{"formula": "monoclinic Rb₂CaPaSe₄", "sg": "P2/m", "xc": "r²SCAN+rVV10", "energy above the convex hull [meV per atom]": 0.0, "energy of cohesion [eV/atom]": 4.51, "calculated density [g cm⁻³]": 5.00, "ΔEf with SOC [eV/atom]": -1.812}
{"formula": "pyrochlore Dy₂Ru₂O₇", "xc": "DFT (r2SCAN)", "remark": "4f levels left out", "energy above the convex hull [meV per atom]": 0.0, "calculated density [g cm⁻³]": 8.15, "total magnetic moment μ_tot excluding 4f electrons [μB per formula unit]": 0.00}